## reaction HCOOH* → COOH* + H* on Ir(111) precovered with 1.9 hfac per nm², 1.61 nm² cell, hfac: hexafluoroacetylacetonate
RPBE//rev-vdW-DF2 results
remark: the reactant is unbound in this method, so this means little
activation barrier from the adsorbed reactant: 0.91 eV

## reaction Ru(EtCp)(dmpd)* → Ru(dmpd)* + (EtCp)* on Ru(0001) precovered with 1.3 dmpd per nm², 1.59 nm² cell, dmpd: 2,4-dimethylpentadienyl
optB88-vdW//rev-vdW-DF2 results
remark: the same calculation in rev-vdW-DF2 missed its lab check on clean surfaces' barriers; the path may rise further; a lower path may have been missed; only an estimate, as no saddle converged
activation barrier from the adsorbed reactant: 1.98 eV
energy of the transition state relative to the gas-phase reactant: 0.62 eV

## the reaction CH3CH2I* → CH2CH2I* + H* on Mo(110) precovered with 2.3 acac per nm², 1.75 nm² cell, acac: acetylacetonate
RPBE//rev-vdW-DF2 results
remark: the layer has a lower arrangement that the search missed; the path may rise further; only an estimate, as no saddle converged; a reactant or product has no intact minimum; further bonds break past the saddle; the reactant is unbound in this method, so this means little
activation barrier from the adsorbed reactant: 0.67 eV

## decomposition of surface-bound BHOC(CH3)(CHC(CH3)(O)) to adsorbed acetylacetonate and adsorbed BH on rhodium (100), acac: acetylacetonate
r2SCAN+rVV10//rev-vdW-DF2 results
remark: the same calculation in rev-vdW-DF2 missed its lab check; a bond is so stretched that an adsorbate may be little more than its pieces; a lower path, on which other bonds change too, may exist; the barrier may be far too high, as the path may not begin at the reactant's lowest pose; further bonds break past the saddle
activation barrier from the adsorbed reactant: 0.91 eV

## reaction Ru(Me-amd)2(CO)2* → Ru(Me-amd)(CO)2* + Me-amd* on Al-terminated RuAl(100) precovered with 4.3 C2H5 per nm², 1.61 nm² cell, Me-amd: N,N'-dimethylacetamidinate
RPBE//rev-vdW-DF2 results
remark: the barrier may be too high, as the path starts above the reactants' lowest state; only an estimate, as no saddle converged; the reactant is unbound in this method, so this means little
activation barrier from the adsorbed reactant: 3.50 eV

## the reaction Al(C2H5)(Cp)* → Al(C2H5)* + (Cp)* on Al-terminated NiAl(100)
optB88-vdW//rev-vdW-DF2 results
remark: the same calculation in rev-vdW-DF2 missed its lab check; an adsorbate's ring lies on the surface, and has nearly left its metal
activation barrier from the adsorbed reactant: 0.43 eV

## the reaction SiH3CH3* → CH3* + SiH3* on Ni/Si-terminated NiSi(111) precovered with 6.9 Cl per nm², 1.16 nm² cell
r2SCAN+rVV10//rev-vdW-DF2 results
remark: the same calculation in rev-vdW-DF2 missed its lab check on clean surfaces' barriers; the barrier may be too high, as the path starts above the reactants' lowest state; the saddle has no imaginary mode on a rigid slab; the layer rearranges into a higher form than its reference, and a lower one may exist
activation barrier from the adsorbed reactant: 2.17 eV
energy of the transition state relative to the gas-phase reactant: 1.67 eV